HSE06 on r²SCAN geometries run on MgZnO2:Sb (space group Pmc2₁) with Sb substituting 6.25% of Mg, [Sb_Mg] = 1.3×10²¹ cm⁻³, chemically ordered alloy, neutral supercell dopants, host r2SCAN lattice constants, m site symmetry, SOC neglected (remark: not checked against measurements; another form is close in energy, and other methods may prefer it; one dopant per cell can't show mixed charge states) finished: number of conduction electrons per impurity atom = 1
LAK on r²SCAN geometries run on AlAs (space group F-43m) doped with 6.8×10²⁰ cm⁻³ S occupying 3.12% of the As sublattice, periodically doped with neutral impurities, r2SCAN cell parameters from before doping, excluding SOC (remark: not checked against measurements) finished: number of conduction electrons per impurity atom = 1